First-principles data

monoclinic ordered CdS0.25Se0.25Te0.5 in Pm, #6, at 2 gigapascals; HSE06@PBE; calculated minimum direct band gap: 1.117 eV
rock-salt RbCl in Fm-3m; B3LYP; calculated minimum direct band gap: 6.625 eV; vs experiment: band gap = 8.2 eV (NaCl type)
triclinic CsSb2Se4 in P-1, #2, +3% (001) biaxial strain; PBEsol; calculated minimum direct band gap: 1.176 eV
monoclinic ordered Ge1.5Si1.5N4 in Cc, #9, +1% (100) biaxial strain; HSE06@PBE; calculated minimum direct band gap: 4.556 eV